DFT results

DFT (r2SCAN) predicts that an O atom (neighbours Ga at 1.88 Å (which has 4 O), Ga at 1.91 Å (6 O), Zn at 1.94 Å (4 O); 2.53 Å from the defect) at interstitial H (charge -1; as H on metal; nearest metals Ga at 1.5 Å, Ga at 2.0 Å, Ga at 3.2 Å, Zn at 3.3 Å and Ga at 3.6 Å) in a-GaZnO (Ga:Zn = 5:1) (remark: not checked against measurements; a learned potential made the glass; usually not the lowest form at this charge; includes a lasting rearrangement of the glass; without the cell's charged background, about 0.2 eV higher per unit of positive charge; with the core hole its sign may differ) has an initial-state O 1s binding-energy shift (relative to its element's mean in the defect-free film) of -0.75 eV and an initial-state O 1s binding-energy shift (relative to the same atom without the defect) of -1.34 eV.
PBE0-D3(BJ)//ωB97X-D3(BJ) predicts that O-atom loss on electron ionization of gaseous MoO(NH2)2 (products: Mo(NH2)2⁺ + O + 2 e⁻) (remark: not checked against measurements; a ground state's spin is unsure) has a thermochemical threshold energy at 0 K of 13.03 eV.
optB88-vdW//rev-vdW-DF2 gives SiHF2 adsorbed on Co/Si-terminated CoSi2(110) (remark: the same calculation in rev-vdW-DF2 missed its lab check) a formation energy (against HF(g), SiH4(g) and H2(g)) of -3.40 eV.
r2SCAN+rVV10 gives Pca21-phase Hf0.5Zr0.5O2 with silicon on 6.25% of its cation sites and charge-uncompensated vacancies on 3.12% of its O sites (no applied stress, one SQS realization with cell contents Hf15Zr15Si2O62) (remark: the polar phase is strongly distorted) a mean Bader charge of Si of 2.15 e, a mean Bader charge of Hf of 2.72 e, a mean Bader charge of Zr of 2.65 e and a mean Bader charge of O of -1.37 e.